Compound & Case & Functional & Remark & Log10 of the backward rate constant in s⁻¹ (300 °C, per site at unit coverages) & Log10 of the reaction probability per collision from the gas (300 °C) \\
\hline
reaction Ti(N(CH3)2)3(Cp)* → Ti(cyclo[CCHCHCHCH])(N(CH3)2)3* + H* on Si-terminated C54-TiSi2(111) & - & harmonic transition-state theory on RPBE//rev-vdW-DF2 & the surface itself rearranges; no saddle, as the path falls straight to the products & 4.5 & -24.2 \\
the reaction Ru(C6H6)(chd)* → Ru(chd)* + C6H6* on Ru(0001) & chd: 1,3-cyclohexadiene & harmonic transition-state theory on RPBE//rev-vdW-DF2 & the path may rise further; only an estimate, as no saddle converged & -15.6 & -17.4 \\